Calculated properties

Ta₈Ir (I4/mmm), neutral Ta vacancy defect (Vac_{Ta}) (8-fold site), supercell of 27 atoms; HSE06 hybrid DFT; DOS within ~0.4 eV of E_F: 0.732 states/eV per atom
Ti₄BN₂ (Cmcm), C dopant on a N site (C_{N}), sublattice concentration 1/12; HSE06 hybrid DFT; DOS within ~0.4 eV of E_F: 0.310 states/eV per atom
Zr₂Pt₂SSe₇ (P3m1); HSE06+D3(BJ); DOS within ~0.4 eV of E_F: 0.110 states/eV per atom
ZrMn₆AlSn₅ (P6̄m2); BEEF-vdW; DOS within ~0.4 eV of E_F: 0.750 states/eV per atom; spin polarisation of the electronic states near the Fermi level: -17.52 %; largest local magnetic moment (spin contribution): 2.595 μ_B